Calculated properties

trigonal BaPb2 (space group P-3m1) was studied in PET-OMAD-S (machine-learned potential), where its volume equals 36 Å³ per atom.
Within r²SCAN, trigonal YLu (space group P-3m1) (4 + 4 superlattice) is found to have a volume of 31 Å³ per atom.
Within HSE06, tetragonal Ga2Te3 (space group I4_1md) is found to have a volume of 36 Å³ per atom.
Within HSE06, tetragonal Zr4Ag (space group I4/mmm) is found to have a volume of 22 Å³ per atom.